{"compound": "N-doped Pca2₁ HfO2 with N substituting on 3.12% of the anion sublattice and compensating O vacancies on 1.56% of O sites", "system": "epitaxial (111) film, in-plane biaxial strain of -2%, Hf32O61N2 supercell", "method": "DFT (PBEsol)", "remark": "not checked against measurements", "lattice parameter a [Å]": 5.188, "b-axis length [Å]": 4.984, "lattice constant c [Å]": 5.031}
{"compound": "amorphous SiO2 with 4.1 OH/nm²", "system": "reaction O-[C2H6ClSi]* + MoCl5 → O-MoCl4* + [C2H6ClSi]Cl at a full inhibitor layer of dichlorodimethylsilane (bound by SiMe2Cl2 + H* → SiC2H6Cl* + HCl; 2.8 per nm²), less one molecule per cell,, surface cell area 1.45 nm², p = 10 Pa", "method": "transition-state theory on optB88-vdW//r²SCAN+rVV10", "remark": "not checked against measurements; from a constrained structure, not a true saddle; one patch of a glass that a learned potential made; the slab has a lower form; the true top may be higher; with estimated vibrations", "log10 of the rate constant from the adsorbed state in s⁻¹ at 400 °C": 2.6}
{"compound": "gas-phase reaction AlH2(CF3) → AlH(CF3) + H", "method": "PBE0-D3(BJ)", "r(Al-H), leaving ligand, reactant geometry [Å]": 1.575, "total Wiberg-Mayer bond order to the dissociating ligand": 0.93, "relaxed bond stiffness (inverse compliance) of the bond being cleaved [N/m]": 221, "Bader charge of the leaving ligand in the reactant [e]": -0.72, "electronic bond dissociation energy without fragment relaxation [kJ/mol]": 348}
{"compound": "the gas-phase reaction Al(CH3)F2 → Al(CH3)F + F", "method": "a collision-limit estimate on ωB97M-V//PBE0-D3(BJ) with Lindemann falloff", "remark": "not checked against measurements", "common logarithm of an upper bound to k in s⁻¹ at 300 °C, N2 bath gas at 100 Pa": -43.1}
{"compound": "reaction MoO* → Mo* + O* on Mo/N-terminated β-Mo2N(001)", "method": "harmonic transition-state theory on r²SCAN+rVV10//rev-vdW-DF2", "remark": "the same calculation in rev-vdW-DF2 missed its lab check on barriers; the saddle has no imaginary mode on a rigid slab", "log10 k_f(200 °C) in s⁻¹": 1.1, "log10 k_f(300 °C) in s⁻¹": 3.2, "log10 k_f(400 °C) in s⁻¹": 4.7, "log10 of the reverse rate constant in s⁻¹ at 300 °C, per site at unit coverages": 10.4}
{"compound": "wurtzite gallium nitride", "system": "H_i–V_Ga center, charge -1, spin 1/2, about C1 symmetry, nucleus: Ga with 4 N at 1.94 to 1.95 Å, 4.74 Å from the atom with the most spin", "method": "HSE06 hybrid DFT", "⁶⁹Ga quadrupole coupling constant [MHz]": 2.31, "EFG asymmetry parameter η": 0.80, "site spin magnetisation (Voronoi-cell integration) [electrons]": 0.003, "atomic p spin population ρ_p (PAW sphere) [electrons]": 0.002, "d-projected spin magnetization within the atom's PAW sphere [electrons]": 0.001}
{"compound": "gas-phase DEA pathway from AlH(SH) to the fragment anion SH⁻ and its neutral counterpart AlH", "method": "ωB97M-V//ωB97X-D3(BJ)", "remark": "not checked against measurements", "thermodynamic threshold energy at 0 K [eV]": 0.22}
{"compound": "(NH2 + H)/AlN(10-10) at full coverage (one NH2 atop each surface Al, one H atop each surface N)", "system": "band of the N-H stretch of NH bonded to Al and Mo (one mode per cell) at the reacting site after the step N-H* + MoO2Cl2 → N-MoO2Cl* + HCl, 0.9 nm² surface cell", "method": "DFT (PBEsol)", "remark": "not checked against measurements; the product may have lower forms", "out-of-plane IR intensity per cell [km/mol]": 0.0}
{"compound": "melt-quenched amorphous InGaZnO4 (quench rate 270 K/ps)", "system": "Ga atom (neighbours O at 1.85, 1.87, 1.96 and 2.06 Å; H at 1.67 Å; nearest metal Zn at 2.82 Å; 1.67 Å from the defect) at interstitial H (charge -1; as H on metal; nearest metals Ga at 1.7 Å, Ga at 1.8 Å, Ga at 2.5 Å, In at 2.8 Å and Ga at 3.2 Å)", "method": "HSE06 on r²SCAN geometries", "remark": "such values missed their lab check; a learned potential made the glass; usually not the lowest form at this charge; includes a lasting rearrangement of the glass", "⁷¹Ga quadrupolar coupling constant C_Q [MHz]": 7.5, "EFG asymmetry parameter η": 0.54}
{"compound": "saddle point for the gas-phase Al(CH3)2Cl + Si2H6 → Al(SiH3)(CH3)2 + SiH3Cl silylation reaction", "system": "singlet pathway", "method": "ωB97X-D3(BJ)", "bond-breaking Al···Cl distance [Å]": 2.27, "bond order (Mayer) of the Al–Cl bond undergoing cleavage": 0.65, "breaking Si-Si bond distance [Å]": 2.68, "Mayer bond order of the scissile Si–Si bond": 0.58, "Al···Si separation in the nascent bond [Å]": 2.55, "Mayer bond order (MBO) of the Al–Si bond being formed": 0.46}
{"compound": "polar orthorhombic (Pca2_1) HfO2, Al on 6.25% of cation sites, Y on 6.25% of cation sites, compensating O vacancies on 3.12% of O sites", "system": "zero external stress, single Hf28Al2Y2O62 SQS cell, concerted ferroelectric switching by O migration across the cation layers via Pbcm", "method": "HSE06 on r²SCAN+rVV10 geometries", "remark": "not checked against measurements; the polar phase is strongly distorted", "polarisation switching barrier [meV per formula unit]": 187.5}
{"compound": "SiH3SiH2SiH2 adsorbed on RhSi(011) (MnP type, b < a < c setting) with Si termination", "method": "RPBE//rev-vdW-DF2", "remark": "the same calculation in rev-vdW-DF2 missed its lab check", "energy of formation from SiH4(g) and H2(g) [eV]": -0.47}
{"compound": "a free-standing (110) film of 6 cation layers cut from tetragonal (P42/nmc) ZrO2", "system": "indexed on a 3.6 × 3.6 × 5.2 Å cell, at +3% biaxial strain, bare, held to its symmetry", "method": "one-shot HSE06 on r²SCAN+rVV10 orbitals and geometries", "remark": "this method missed its lab check; keeps its phase only while its symmetry is held; the k-mesh can miss a band edge", "ionisation energy from the bulk band edge (mean of both faces) [eV]": 8.55}
{"compound": "glassy Ga2O3", "system": "O atom (bonded to 3 Ga at 1.82 to 2.07 Å), pristine, quenched model 4", "method": "LAK on r²SCAN geometries", "remark": "such values missed their lab check; a learned potential made the glass", "¹⁷O C_Q [MHz]": 4.43}
{"compound": "the gas-phase ion-pair formation e⁻ + Ru(allyl)Cl(CO)2 → Ru(allyl)(CO)2⁺ + Cl⁻ + e⁻", "method": "r²SCAN-D4//ωB97X-D3(BJ)", "remark": "not checked against measurements", "thermodynamic threshold energy at 0 K [eV]": 6.96}
{"compound": "Cu", "space_group": "Fm-3m", "system": "Mo on Cu's site at the extrinsic stacking fault on (111)", "method": "PBEsol on r²SCAN geometries", "remark": "not checked against measurements", "E_seg at the site nearest the fault plane, negative for binding [eV]": 0.010, "segregation energy at the lowest-energy site near the fault (negative = bound) [eV]": -0.003}
{"compound": "carbon ad-atom on a single freestanding sheet of 2H-phase MoS2", "method": "r²SCAN+rVV10", "remark": "the same atoms are lower as another defect; not checked against measurements", "binding energy of the free neutral atom to the sheet (positive if bound) [eV]": 2.28}
{"compound": "reaction Ru(acac)3(g) + 3/4 (CH3)3CNH2(g) → Ru(s) + 57/8 C2H4(g) + 3 CO2(g) + 3/4 HCN(g)", "system": "acac: acetylacetonate", "method": "ωB97M-V with measured sublimation enthalpies", "remark": "this method missed its lab check", "ΔH_r at 298 K [eV]": 4.83}
{"compound": "gas-phase dissociative ionization e⁻ + Mo(cod)(CO)2 → Mo(cod)(CO) + CO⁺ + 2 e⁻", "system": "cod: 1,5-cyclooctadiene", "method": "PBE0-D3(BJ)//ωB97X-D3(BJ)", "remark": "not checked against measurements", "thermodynamic threshold energy at 0 K [eV]": 16.05}
{"compound": "heavily boron-doped ZnO (P63mc, 6.25% of the zinc replaced, 2.6×10²¹ dopant atoms/cm³)", "system": "neutral dopants arranged periodically, fixed undoped r2SCAN cell, without spin-orbit interaction", "method": "LAK on r²SCAN geometries", "remark": "not checked against measurements", "shift of the lowest VBM sublevel (doped − undoped) [eV]": -0.609, "spectral weight (SW) of the lowest of the levels split from the top of the valence band [%]": 7, "ΔE on doping of the 2nd-lowest split VBM level [eV]": -0.065, "spectral weight of the second-lowest sublevel of the split valence band edge [%]": 70}
{"compound": "the aqueous cleavage of the Hf-O bond of Hf(OH)3-OSi(OH)3 (a cluster model of a silicate of Hf) by HF", "system": "3 further explicit waters, etchant at 1 mol/L, a path on which the metal first binds the new group", "method": "ωB97M-V/C-PCM//B3LYP-D4", "remark": "this method missed its lab check; the change with temperature is unreliable; the metal has fewer neighbors than in many solids, so may react far more easily than its film; the metal may hold too few waters; ωB97M-V's barriers on metals are below measured ones; forms with a further bridge, which can be much lower, were left out", "log₁₀(k_TST/s⁻¹) per bond (80 °C, [etchant] = 1 M)": 1.7}
{"compound": "the reaction AlH2(CH2CHCH2)* → AlH(CH2CHCH2)* + H* on Al/Co-terminated CoAl(110)", "method": "RPBE//rev-vdW-DF2", "remark": "this method puts whole depositions too far uphill", "reaction energy at infinite separation of the adsorbed species [eV]": 0.25}
{"compound": "isolated neutral K–Nb atom pair", "system": "lowest electronic state found, unrestricted calculation", "method": "scalar-relativistic PBE0", "remark": "unlike r2SCAN's", "N↑ − N↓ at 0.3 Å separation": 4, "N↑ − N↓ at 0.6 Å separation": 0.00, "N↑ − N↓ at 2 Å separation": 4}
{"compound": "CH2CHCHC adsorbed on C49 TiSi2(021) with Si termination (a < c < b setting)", "method": "RPBE//rev-vdW-DF2", "remark": "the same calculation in rev-vdW-DF2 missed its lab check", "energy of formation from CH4(g) and H2(g) [eV]": 5.29}
{"compound": "sinoite (disilicon dinitride oxide)", "system": "Ni_Si, ground-state configuration in each charge state", "method": "HSE06 hybrid DFT", "remark": "the spin is unsure; the supercell may bias an open shell's anisotropy; not checked against measurements", "lowest principal elastic dipole moment at charge 0 (positive sign: defect expands the lattice) [eV]": 4.1, "median of the three elastic dipole tensor eigenvalues for the defect with charge 0 (positive when the crystal tends to expand) [eV]": 6.5, "elastic dipole tensor, max. principal value (q = 0, > 0 for expansion) [eV]": 9.1}
{"compound": "cubic nickel monoaluminide (NiAl)", "space_group": "Pm-3m", "system": "Co_Al", "method": "DFT (PBEsol)", "remark": "not checked against measurements", "defect formation energy relative to the lowest-energy Co site at the Ni-rich limit where a native defect becomes spontaneous [eV]": 0.38, "defect formation energy relative to the lowest-energy Co site at the Al-rich limit where a native defect becomes spontaneous [eV]": 2.38, "formation energy relative to the most stable Co site, at the midpoint of the chemical potential range [eV]": 1.38}
{"compound": "isolated neutral V–Hg atom pair", "system": "most stable electronic state found", "method": "scalar-relativistic r²SCAN", "energy spacing of the two most stable electronic configurations identified at an interatomic distance of 0.3 Å [eV]": 0.17, "energy spacing of the two most stable electronic configurations identified at an interatomic distance of 0.35 Å [eV]": 0.80, "energy spacing of the two most stable electronic configurations identified at an interatomic distance of 0.4 Å [eV]": 0.16, "energy spacing of the two most stable electronic configurations identified at an interatomic distance of 0.45 Å [eV]": 0.48, "energy spacing of the two most stable electronic configurations identified at an interatomic distance of 0.5 Å [eV]": 0.39, "energy spacing of the two most stable electronic configurations identified at an interatomic distance of 0.6 Å [eV]": 0.12}
{"compound": "an isolated pair of neutral Re and Bi atoms", "system": "lowest electronic state found, head-on collision, by centre-of-mass energy", "method": "scalar-relativistic ωB97M-V", "remark": "not checked against measurements; lacks spin-orbit coupling, which matters here", "classical turning point at 1 eV [Å]": 2.118, "classical turning point at 3 eV [Å]": 2.014, "classical turning point at 10 eV [Å]": 1.829, "classical turning point at 30 eV [Å]": 1.602, "classical turning point at 100 eV [Å]": 1.307}
{"compound": "TS1 structure on the aqueous-phase pathway for Si–N scission of Si(NH2)3-N(CH3)SiH3 (a molecular model of SiCN) by the HF2⁻ anion", "system": "3 further explicit waters, etchant at 1 mol/L, associative path; at this point: Si-F forms", "method": "ωB97M-V/SMD//B3LYP-D4", "bond order (Wiberg) of the Si–N linkage to the departing fragment": 0.73, "partial charge on the central Si from IAO population analysis [e]": 1.73, "q_IAO(leaving N) [e]": -1.02, "Si-F WBO (bond being formed)": 0.17}
{"compound": "CH3 adlayer on the Co/Si-terminated CoSi(100) surface", "system": "supercell area of 1.17 nm²", "method": "optB88-vdW//rev-vdW-DF2", "remark": "not checked against measurements; the surface itself rearranges", "mean adsorption energy per adsorbate at 11.1 per nm² (negative values mean binding) [eV]": -1.56, "mean adsorption energy per adsorbate at 11.9 per nm² (negative values mean binding) [eV]": -1.43}
{"compound": "amorphous oxide of In and Zn in the atomic ratio 1:5", "system": "O atom (neighbours Zn at 1.94 Å (which has 4 O), In at 2.10 Å (5 O), In at 2.16 Å (5 O), Zn at 2.21 Å (4 O); 2.56 Å from the defect) at interstitial H (charge -1; as H on metal; nearest metals Zn at 1.6 Å, In at 2.1 Å, Zn at 2.6 Å, Zn at 3.2 Å and Zn at 3.2 Å)", "method": "HSE06 on r²SCAN geometries", "remark": "such values missed their lab check; a learned potential made the glass; usually not the lowest form at this charge", "¹⁷O C_Q [MHz]": 3.52, "EFG asymmetry parameter η": 0.82}
{"compound": "crystalline GaF3", "space_group": "R-3c", "system": "etch reaction GaF3(s) + 2 HCOOH(g) → GaF(HCOO)2(g) + 2 HF(g)", "method": "HSE06-D3(BJ)//r²SCAN+rVV10", "remark": "only r2SCAN+rVV10 has a lab check's verdict", "net reaction energy per atom removed [eV]": 2.00}